DFT results

compound; symmetry; system; theory; remark; result
Hf in place of one Si atom 2.5 Å below the Si-terminated tetragonal WSi2(112) surface; -; -; r2SCAN+rVV10 on rescaled rev-vdW-DF2 geometries; the same calculation in rev-vdW-DF2 missed its lab check on pure metals; "Hf_Si defect formation energy with chemical potentials from solid Hf and solid Si 1.00 eV; energy of segregation from the corresponding site 4.4 Å deep to this site (negative if favorable) -0.28 eV"
dissociative (e,2e) reaction of gas-phase Si(O)H2 leading to neutral Si(O)H and the H⁺ ion; -; -; ωB97M-V//ωB97X-D3(BJ); not checked against measurements; thermodynamic threshold (T = 0 K) 16.95 eV
the product complex of the gas-phase ligand exchange TaF5 + SiH2Cl2 → TaClF4 + SiH2ClF; -; singlet; r2SCAN-D4//ωB97X-D3(BJ); not checked against measurements; enthalpy relative to the separated reactants at 298 K -46.8 kJ/mol
the gas-phase dissociation RuMeF → RuMe + F; -; -; r2SCAN-D4//ωB97X-D3(BJ); not checked against measurements; bond dissociation energy (BDE) at 0 K 4.70 eV
Si2ON2; Cmc21; Pt on Si's site; r2SCAN; -; "platinum Bader net charge at a total defect charge of +2 1.46 e; platinum Bader net charge at a total defect charge of +1 1.34 e; platinum Bader net charge at a total defect charge of 0 1.21 e; platinum Bader net charge at a total defect charge of -1 0.98 e; platinum Bader net charge at a total defect charge of -3 0.12 e; platinum Bader net charge at a total defect charge of -4 -0.29 e"
a-Al2O3 (7.2 OH/nm²); -; "reaction O-H* + Mo(PhEt)2 → O-Mo(PhEt)(PhEt·H)* (Mo(PhEt)2 = bis(ethylbenzene)molybdenum) at a full inhibitor layer of butylphosphonic acid (bound by BuPO3H2 + OH* → PC4H10O3* + H2O; 5.4 per nm²), 1.11 nm² surface unit cell"; r2SCAN+rVV10; "not checked against measurements; a surface atom is drawn up, over an unknown barrier; from a constrained structure, not a true saddle; one patch of a glass that a learned potential made; the reference layer relaxed to a lower form; the slab has a lower form"; "ETS relative to the separated reactants 15.37 eV; ΔETS = ETS(with inhibitor) − ETS(without inhibitor), best site on each surface 15.10 eV"
gaseous MgF; -; name: magnesium monofluoride; ωB97X-D3(BJ); -; "ZPVE 0.043 eV; harmonic vibrational wavenumber 697 1/cm"
elemental silicon; -; interstitial calcium atom, spin-polarized, total moment 1 μB at charge state +1 and 2 μB at charge state 0; HSE06; "the spin is unsure; depends on the cell's size"; "charge-state transition level (+/0) referenced to the VBM 1.10 eV; charge-state transition level (+/0) under the CBM 0.04 eV"
fcc Al(111) with one adsorbed Al atom per cell; -; 111 Å² surface cell; r2SCAN; not checked against measurements; "fraction of reflected electrons with conserved in-plane wavevector 0.80; fraction of electrons reflected into a different band 0.04"
bcc Mo(110) / 6 atomic planes of Ta-terminated anti-CdI2-type Ta2N(0001) / bcc Mo(110) junction; -; listed bottom to top, 9:8:9 surface-cell match, strain ≤ 2.5%, close-packed rows parallel; r2SCAN + Landauer transport; "this method missed its lab check on sharp joins of pure metals; an idealized interface"; "Sharvin-corrected specific resistance 2.11 fΩ m²; mean electron reflectance 70.7 %; ballistic Landauer conductance per unit area 0.3359 ×10¹⁵ S/m²"
adatom of Se on the Se face on free-standing monolayer MoSSe (Janus 2H); -; -; r2SCAN+rVV10; not checked against measurements; binding energy of the free neutral atom to the sheet (positive if bound) 1.37 eV
gaseous IrMe(CO)3; -; name: tricarbonyl(methyl)iridium; binary-encounter-Bethe (BEB) theory on Hartree-Fock orbitals with an ωB97M-V threshold; "not checked against measurements; Hartree-Fock's electronic state may differ from DFT's"; "total ionization cross section at an incident electron energy of 10 eV 0.249 Å²; total ionization cross section at an incident electron energy of 12 eV 0.898 Å²; total ionization cross section at an incident electron energy of 15 eV 2.34 Å²; total ionization cross section at an incident electron energy of 20 eV 5.07 Å²; total ionization cross section at an incident electron energy of 30 eV 10.1 Å²; total ionization cross section at an incident electron energy of 50 eV 14.7 Å²"
amorphous InGaZnO4; -; "Ga atom (neighbours O at 1.88, 1.92, 1.97 and 2.05 Å; H at 1.63 Å; nearest metal Zn at 2.97 Å; 1.63 Å from the defect) at an O vacancy holding one H (charge -1; as H on metal; the missing O was bonded to 2 Ga and 1 Zn; nearest metals In at 2.0 Å, In at 2.1 Å, In at 2.4 Å, Ga at 2.8 Å and Ga at 3.5 Å)"; r2SCAN; "such values missed their lab check; a learned potential made the glass; it may ionize in a larger cell; metals trap two of the electrons, and in HSE06 such forms are almost never as stable as charge +1"; "⁷¹Ga quadrupolar coupling constant C_Q -25.5 MHz; ηQ 0.30"
H-adsorbed Ni(110) (θ = 1.5 H/nm², initially adsorbate-free surface); -; surface unit cell of 0.68 nm²; r2SCAN+rVV10; its electronic state is in doubt; number of broken back bonds per cell 0.0
baddeleyite-type hafnium(IV) oxide; -; interstitial bromine atom, in the energetically most favorable arrangement on its migration route; r2SCAN; "a rival form or path lies close; not checked against measurements"; "lowest principal elastic dipole moment at charge +1 and EF = Ev (positive sign: defect expands the lattice) 10.7 eV; intermediate principal value of the elastic dipole tensor (positive = expansive) for charge state +1, Fermi level at the VBM 22.1 eV; P_max(q = +1, EF = E_VBM), largest eigenvalue of the elastic dipole tensor (positive = expansion) 39.9 eV"
ZnO (P63mc) at a doping level of 2.6×10²¹ cm⁻³ (6.25% substitution of Zn by Al); -; neutral dopants in a periodic supercell, undoped r2SCAN lattice parameters, without SOC; r2SCAN; not checked against measurements; "Fermi level relative to the conduction band minimum in the rigid-band model of the undoped host with the same number of electrons 1.769 eV; rigid-band density of states at the Fermi level of the undoped host at the same electron concentration 3.3e+21 per eV per cm³"
(benzene)(1,3-cyclohexadiene)ruthenium adsorbed on Ru(0001), with a full layer of H in fcc hollows; -; 0.99 intact molecules per nm²; vdW-DF2; not checked against measurements; E_ads (negative for stable adsorption) -0.59 eV
amorphous multicomponent oxide with In, Ga and Zn cations in a mole ratio of 5:1:6; -; O atom (bonded to 1 In and 2 Zn at 1.93 to 2.09 Å), pristine, quenched model 3; r2SCAN; "such values missed their lab check; a learned potential made the glass"; "¹⁷O QCC (C_Q) -5.09 MHz; ηQ 0.67"
the reaction SiHF3* → SiHF2* + F* on Mo(111); -; -; r2SCAN+rVV10//rev-vdW-DF2; "the same calculation in rev-vdW-DF2 missed its lab check; it probably has a faster way to split; the saddle is mainly another motion than the bond's breaking"; "activation energy (Ea) relative to the adsorbed reactant state 0.14 eV; saddle-point energy with respect to the gaseous reactant -0.35 eV"
an extra Mo atom in porous organosilicate glass (SiCOH) with two methyl groups to three Si; -; charge 0, mean over cells' lowest sites; DD-PBE0 on r2SCAN geometries; "not checked against measurements; the glass is a bond-switching model"; dissolution energy with respect to a free Mo atom -0.45 eV
free-standing 2H-WSe2 monolayer with Mo at the Se site; -; -; HSE06; -; "q at EF = E_VBM + Eg/2 0.00 e; q_max (stable charge states) 1 e; lowest stable charge state -1 e"
e + ReO → Re+ + O- + e (ion-pair production, gas phase); -; -; r2SCAN-D4//ωB97X-D3(BJ); "not checked against measurements; a ground state's spin is unsure; lacks the spin-orbit correction"; thermodynamic threshold (T = 0 K) 11.34 eV
wurtzite AlN in which Mg replaces 6.25% of the cations and 2.08% of the N sites are left vacant for charge compensation; -; unstressed single-domain crystal, disorder represented by a single Al45Mg3N47 quasirandom cell; PBEsol; not checked against measurements; "elastic tensor component C11 343 GPa; elastic tensor component C12 130 GPa; elastic tensor component C13 104 GPa; elastic tensor component C33 309 GPa; elastic tensor component C44 101 GPa"
post-reaction complex of the silylation MoO2I2 + Si2H6 → MoO2(SiH3)I + SiH3I in the gas phase; -; multiplicity = 1; r2SCAN-D4//ωB97X-D3(BJ); not checked against measurements; enthalpy relative to the separated reactants at 298 K 59.5 kJ/mol
a-SiO2 (4.1 OH/nm²); -; "reaction O-H* + MoF6 → O-MoF5* + HF at a full inhibitor layer of bis(dimethylamino)dimethylsilane (bound by SiMe2(NMe2)2 + H* → SiC4H12N* + C2H7N; 2.1 per nm²), less one molecule per cell,, A = 1.45 nm², P = 10 Pa"; transition-state theory on r2SCAN+rVV10; "not checked against measurements; its electronic state is in doubt; one patch of a glass that a learned potential made; the reference layer relaxed to a lower form; the slab has a lower form; with estimated vibrations"; "Ea(from adsorbed state, 400 °C) in the Arrhenius rate law 0.85 eV; log10 of the attempt frequency for reaction from the adsorbed state in s⁻¹ at 400 °C 12.0; log10 of the first-order rate constant for reaction of the adsorbed species, in s⁻¹, at 400 °C 5.6"
H-precovered GaN(0001), reaction site excepted; -; "reaction C2H5* → H* + C2H4(g) (β-hydride elimination; the group's β H atom goes to a surface Ga atom that is two bonds from its site) at two neighbouring top atoms (Ga-C2H5 and Ga-H), H on 3 of every 4 surface atoms, 1.05 nm² slab cell"; r2SCAN+rVV10; -; r(H-Ga), bond formed, in the product geometry 1.55 Å
vapor-phase abstraction reaction of GeH4 with hydrogen atoms producing GeH3 and H2; -; -; transition-state theory with Eckart tunneling on PBE0-D3(BJ)//ωB97X-D3(BJ); -; "log₁₀[k∞(100 °C)/(cm³ molec⁻¹ s⁻¹)] -10.0; log₁₀[k∞(200 °C)/(cm³ molec⁻¹ s⁻¹)] -9.9; log₁₀[k∞(300 °C)/(cm³ molec⁻¹ s⁻¹)] -9.8; log₁₀[k∞(400 °C)/(cm³ molec⁻¹ s⁻¹)] -9.7"
gaseous 2-C4F8; -; name: (E)-octafluoro-2-butene; B2GP-PLYP-D3(BJ)//ωB97X-D3(BJ); the ion is twisted about the double bond; adiabatic EA 0.82 eV
amorphous multicomponent oxide with In, Ga and Zn cations in a mole ratio of 1:1:4; -; Zn atom (bonded to 4 O at 1.93 to 2.02 Å), pristine, quenched model 1; HSE06 on r2SCAN geometries; "such values missed their lab check; a learned potential made the glass"; ⁶⁷Zn NMR quadrupolar coupling parameter C_Q 21.8 MHz
B2H6 on the bare CoSi2(111) surface, terminated by a complete Si-Co-Si trilayer; -; coverage 0.91 per nm², reacted: split into B2H5 (on Co and Si) and H (on Co), 1 B-H bond opened; r2SCAN+rVV10; "not checked against measurements; other products may be lower"; ΔE_ads, reactive, from the gas phase (exothermic < 0) -1.26 eV
gaseous CuCp(C2H4); -; name: (cyclopentadienyl)(ethylene)copper; ωB97M-V//ωB97X-D3(BJ); -; energy change of the cation on relaxation from the neutral geometry -0.14 eV
the reactant complex of the gas-phase abstraction Mo(N(CH3)2)4 + OH → Mo(CH3NCH2)(N(CH3)2)3 + H2O; -; doublet; ωB97M-V//ωB97X-D3(BJ); not checked against measurements; enthalpy relative to the separated reactants at 298 K -273.9 kJ/mol